DFT-HSE06 gives the orthorhombic CsPO<sub>2</sub>H<sub>2</sub>(010) surface (Pnma, #62) (slab thickness = 9.9 Å) a calculated minimum direct band gap of 5.757 eV.
DFT-r2SCAN gives an I dopant on a Se site (ISe) (site 3 of 5) in triclinic Pb<sub>2</sub>Sn<sub>4</sub>SSe<sub>5</sub> (P1, #1) (1 out of 10) a substitutional energy of 0.8 eV.
DFT-PBEsol predicts that the (010) surface of Cd2SnO4 (Pbam) (9.9 Å film) has a surface energy per unit area of 0.9 J/m².
DFT-PBEsol gives the tetragonal Ti<sub>5</sub>AuIn<sub>4</sub>(101) surface (P4/mmm, #123) (slab thickness = 11.7 Å) a surface energy per unit area of 1.7 J/m².
DFT-PBEsol predicts that the (111) surface of Mg2Sc6O (Fm-3m) (20.8 Å film) has a surface energy per unit area of 1.3 J/m².
DFT-r2SCAN gives tetragonal Sc<sub>4</sub>RuIr<sub>3</sub> (I4/mmm, #139) a lattice parameter along the a axis of 4.524 Å and a unit-cell edge length c of 12.85 Å.
HSE12s predicts that the tetragonal TaAu<sub>4</sub>(110) surface (I4/mmm, #139) (slab thickness = 4.1 Å) has a calculated E<sub>g</sub> of 0.0 eV.
MACE-MPA-0+D3(BJ) (machine-learned potential) predicts that In substituting for Zn (next to 1 Se and 3 Te) in HgZn3SeTe3 (Amm2) (1 in 12) has a substitutional energy of 0.5 eV.
DFT-PBEsol gives the trigonal InAl<sub>2</sub>NAs<sub>2</sub>(11-20) surface (P3m1, #156) (slab thickness = 7.7 Å) an EA of 4.4 eV.
DFT-r2SCAN gives the (001) surface of Cu2InSn (Pmmn) (7.1 Å film) an average nearest-neighbor distance of 2.554 Å, a vertical distance between the film's topmost and bottommost nuclei of 5.410 Å and a minimum interatomic distance of 2.493 Å.
DFT (LDA) predicts that trigonal Ru<sub>3</sub>PtNi<sub>3</sub>Ge<sub>4</sub> (P3m1, #156) has an average DOS within approximately ±0.4 eV of the Fermi level of 0.743 states/eV per atom.
vdW-DF3-opt2 predicts that A15 Nb<sub>3</sub>Ir has an average DOS within approximately ±0.4 eV of the Fermi level of 0.800 states/eV per atom.
DFT-PBEsol gives a neutral O vacancy (VO) (5-fold site) in tetragonal Ba<sub>2</sub>CuWO<sub>6</sub> (I4/mmm, #139) (30-site supercell, all Δμ = 0 relative to the elemental phases) (remark: doubtful) an E<sub>form</sub> of 3.0 eV.
DFT-r2SCAN gives the (11-20) surface of PtNi3 (R-3m) (7.8 Å film) a surface energy per unit area of 2.2 J/m².
DFT-PBEsol gives monoclinic ordered Ga<sub>0.4</sub>Al<sub>0.6</sub>N (C2/m, #12) a lowest ω<sub>opt</sub>(Γ) (< 0 if imaginary) of 202.1 cm⁻¹.
optB88-vdW gives a Bi dopant on a Te site (BiTe) in trigonal MgZn<sub>3</sub>Se<sub>3</sub>Te (P3m1, #156) (1 out of 4) (remark: doubtful: the moment doesn't fit the electron count, so bands are partly filled on this k-mesh) a calculated highest occupied to lowest unoccupied eigenvalue gap of 0.000 eV.
PBEsol+SOC gives the (10-10) surface of La2Fe3 (P-3m1) (3.5 Å film) a surface energy per unit area of 1.5 J/m².
DFT-r2SCAN predicts that the tetragonal Zr<sub>3</sub>Se<sub>2</sub>(100) surface (I4/mmm, #139) (slab thickness = 7.3 Å) has a surface energy per unit area of 1.6 J/m².
DFT-r2SCAN gives a Zr dopant on a Sr site (ZrSr) in orthorhombic strontium orthostannate (Cmce, #64) (1 out of 8) a substitutional energy of 0.8 eV.
DFT-HSE06 predicts that the orthorhombic CaAg<sub>2</sub>GeS<sub>4</sub>(100) surface (I222, #23) (slab thickness = 6.8 Å) has a calculated minimum direct band gap of 2.293 eV.
DFT-PBEsol gives Pd4Au4Bi (I4/mmm) a lowest ω<sub>opt</sub>(Γ) (< 0 if imaginary) of 66.14 cm⁻¹.
DFT-r2SCAN gives the (110) surface of NbCu2Zn3 (P4/mmm) (8.0 Å film) a calculated E<sub>g</sub> of 0.0 eV.
rVV10 predicts that trigonal Pb<sub>2</sub>Bi<sub>2</sub>S<sub>3</sub>Po<sub>2</sub> (P-3m1, #164) has a calculated widest gap in the density of states around E<sub>F</sub> of 0.227 eV and a calculated highest occupied to lowest unoccupied eigenvalue gap of 0.227 eV.
PET-OMat-S (machine-learned potential) gives rhombohedral ScPd<sub>4</sub>Ga<sub>2</sub>Al (R-3m, #166) (remark: without LO-TO splitting) a top zone-centre optical mode of 308 cm⁻¹.
DFT-HSE06 gives a Br dopant on a S site (BrS) (site 1 of 3) in a sheet of Hf<sub>2</sub>Pt<sub>2</sub>S<sub>3</sub>Se<sub>5</sub> (1 out of 9) a calculated widest gap in the density of states around E<sub>F</sub> of 0.978 eV and a calculated highest occupied to lowest unoccupied eigenvalue gap of 0.000 eV.
PET-MAD-S 1.6 (machine-learned potential) predicts that a neutral In-on-Cu antisite in CaCu4In (F-43m) (24-atom cell, from the pure elements) has an E<sub>form</sub> of 0.1 eV.
rVV10 gives the tetragonal TiTaSn(001) surface (I4/mmm, #139) (slab thickness = 21.9 Å) a surface energy per unit area of 1.0 J/m².
DFT-PBEsol gives hexagonal ScZnIn (P-62m, #189) (remark: without LO-TO splitting) a top zone-centre optical mode of 218 cm⁻¹.
PET-OMat-S (machine-learned potential) predicts that Mg2Pd3Sn (P-3m1) (remark: without LO-TO splitting) has a top zone-centre optical mode of 250 cm⁻¹.
DFT-PBEsol predicts that trigonal Fe<sub>2</sub>Co<sub>3</sub>Pd (P3m1, #156) has an average DOS within approximately ±0.4 eV of the Fermi level of 1.243 states/eV per atom, a DOS spin polarization near E<sub>F</sub> of -43.22 % and a largest on-site spin moment of 2.607 μB.
DFT-PBEsol predicts that a neutral Fe vacancy (VFe) in tetragonal Mn<sub>2</sub>FeSi (I4/mmm, #139) (periodic cell with 32 atoms) (remark: doubtful) has an average DOS within approximately ±0.4 eV of the Fermi level of 0.902 states/eV per atom, a DOS spin polarization near E<sub>F</sub> of 72.45 %, a total magnetization of the cell of 14.04 μB and a largest on-site spin moment of 2.374 μB.
r2SCAN+rVV10 predicts that Ir substituting for Pt in 1T-PtSe2 (P-3m1) (1 in 18) has a lattice parameter along the a axis of 3.738 Å, a unit-cell edge length c of 5.151 Å, an average bond length at the dopant site (6 nearest neighbors) of 2.490 Å and a lattice volume change on a per-atom basis of -1.586 %.